Calculated properties

Calculations on Mg₂PbF₆ [P3̄1m, No. 162] with DFT-PBEsol yield a mean electron effective mass of 0.68 electron masses.
Calculations on Pt_Pb in pyrite-type PbO₂ (1 out of 8) with DFT-PBEsol yield a calculated gap between filled and empty levels of 0.000 eV.